Task: estimate the DFT-PBE result for La2 Mo1 N2 O2 [#187] (at 2.5 GPa).
Answer: DOS within ~0.2 eV of E_F 0.228 states/eV per atom and highest spin magnetic moment among all atomic sites 0.589 μ_B

Q: What does PBE+D3(BJ) give for HfSnSe2Te2 [P-6m2] (at 3 GPa)?
A: The DOS within ~0.2 eV of E_F is 0.392 states/eV per atom.

Q: What does DFT (LDA) give for Ta2N [I41/amd]?
A: The DOS within ~0.2 eV of E_F is 0.395 states/eV per atom.

Task: estimate the DFT-PBE result for Hf1 N4 V3 [#65] (remark: doubtful).
Answer: DOS within ~0.2 eV of E_F 0.685 states/eV per atom, spin polarization near E_F 36.32 % and highest spin magnetic moment among all atomic sites 0.995 μ_B

Q: What does DFT (LDA) give for In2 Li1 Ru1 [#225] (+1.5% biaxial strain in the (110) plane)?
A: The DOS within ~0.2 eV of E_F is 0.488 states/eV per atom, the avg. Fermi velocity v_F is 6.491 10⁵ m/s, the strain energy is 4.703 meV per atom and the direction-averaged in-plane stress σ_ip (positive for tension) is 3.090 GPa.

Q: What does DFT-PBE give for CePd2P2 [I4/mmm]?
A: The DOS within ~0.2 eV of E_F is 1.206 states/eV per atom, the spin polarization near E_F is 61.25 % and the highest spin magnetic moment among all atomic sites is 0.469 μ_B.

Q: What does DFT-PBEsol give for TaRu3 [Pm-3m]?
A: The DOS within ~0.2 eV of E_F is 1.152 states/eV per atom and the avg. Fermi velocity v_F is 4.670 10⁵ m/s.

Task: estimate the WC result for HfZr2Al [Fm-3m].
Answer: DOS within ~0.2 eV of E_F 1.401 states/eV per atom and avg. Fermi velocity v_F 2.527 10⁵ m/s

Task: estimate the rVV10 result for C1 Ge1 Pb1 Te1 [#160] (remark: doubtful).
Answer: DOS within ~0.2 eV of E_F 0.161 states/eV per atom

Q: What does WC give for Si3Sn [Fm-3m]?
A: The DOS within ~0.2 eV of E_F is 0.527 states/eV per atom and the avg. Fermi velocity v_F is 12.89 10⁵ m/s.

Q: What does RPBE give for B20 PtAl [#198] (at 8 GPa) (remark: doubtful)?
A: The DOS within ~0.2 eV of E_F is 0.162 states/eV per atom.

Q: What does WC give for HfWCSi [R3m] (+2% uniaxial strain along [1-100])?
A: The DOS within ~0.2 eV of E_F is 0.339 states/eV per atom and the avg. Fermi velocity v_F is 3.833 10⁵ m/s.

Q: What does SCAN give for hcp Mg (at 2 GPa)?
A: The DOS within ~0.2 eV of E_F is 0.377 states/eV per atom.

Task: estimate the DFT-PBE result for Al1 Ni3 Zn2 [#123] (+2.4% uniaxial strain along [110], other dimensions held).
Answer: DOS within ~0.2 eV of E_F 0.512 states/eV per atom, strain energy 4.543 meV per atom and stress along the uniaxial loading direction (positive for tension) 5.213 GPa

Task: estimate the DFT (LDA) result for N1 Ti1 (on the lattice of GaN).
Answer: DOS within ~0.2 eV of E_F 0.404 states/eV per atom and avg. Fermi velocity v_F 7.268 10⁵ m/s

Task: estimate the LAK result for Cl1 Cu1 Mg1 P1 [#25].
Answer: DOS within ~0.2 eV of E_F 0.218 states/eV per atom and avg. Fermi velocity v_F 4.926 10⁵ m/s

Task: estimate the DFT-PBEsol result for Fe1 Ge4 Mn1 [#97] (+1% biaxial strain in the (100) plane).
Answer: DOS within ~0.2 eV of E_F 0.554 states/eV per atom, spin polarization near E_F -24.97 %, highest spin magnetic moment among all atomic sites 1.371 μ_B, strain energy 2.829 meV per atom and direction-averaged in-plane stress σ_ip (positive for tension) 3.261 GPa

Task: estimate the PW91 result for a freestanding sheet of Cl1 O1 Ti1.
Answer: DOS within ~0.2 eV of E_F 0.504 states/eV per atom

Q: What does DFT-PBE give for Au1 Ni1 Sn8 [#21] (+2.4% biaxial strain in the (100) plane, other dimensions held)?
A: The DOS within ~0.2 eV of E_F is 0.416 states/eV per atom.

Task: estimate the DFT-PBE result for Ge2 Pb1 Si1 [#115] (remark: doubtful).
Answer: DOS within ~0.2 eV of E_F 0.092 states/eV per atom

Task: estimate the DFT-PBEsol result for Co1 Mn1 [#187].
Answer: DOS within ~0.2 eV of E_F 1.289 states/eV per atom and avg. Fermi velocity v_F 3.176 10⁵ m/s

Q: What does DFT (LDA) give for Co1 Hf2 Ni1 Si2 [#160]?
A: The DOS within ~0.2 eV of E_F is 1.375 states/eV per atom and the highest spin magnetic moment among all atomic sites is 0.000 μ_B.

Task: estimate the DFT-PBEsol result for WC-type NbN [P-6m2] (-1.5% biaxial strain in the (0001) plane).
Answer: DOS within ~0.2 eV of E_F 0.109 states/eV per atom, strain energy 12.11 meV per atom and direction-averaged in-plane stress σ_ip (positive for tension) -12.20 GPa

Q: What does DFT-PBE give for Ge1 Ni4 Si1 [#187]?
A: The DOS within ~0.2 eV of E_F is 0.603 states/eV per atom.